| formula | system | functional | remark | ε(+2/0) − E<sub>VBM</sub>, a-ZrO<sub>2</sub> [eV] | separation between the amorphous ZrO<sub>2</sub> conduction-band edge and the +2/0 trap level, E<sub>C</sub> − E<sub>t</sub> [eV] | ε(+2/0) − E<sub>VBM</sub>, a-Al<sub>2</sub>O<sub>3</sub> [eV] | separation between the amorphous Al<sub>2</sub>O<sub>3</sub> conduction-band edge and the +2/0 trap level, E<sub>C</sub> − E<sub>t</sub> [eV] |
|---|---|---|---|---|---|---|---|
| O interstitial near the amorphous ZrO<sub>2</sub>/amorphous Al<sub>2</sub>O<sub>3</sub> interface | 2.7 Å into the amorphous Al<sub>2</sub>O<sub>3</sub> layer from interface #1, charge-+2 geometry bonded to 1 Al + 1 O, charge--2 geometry bonded to 2 Al + 1 Zr | HSE06 hybrid DFT | one site in one model; this method missed its lab check | 1.35 | 3.71 | 1.31 | 4.13 |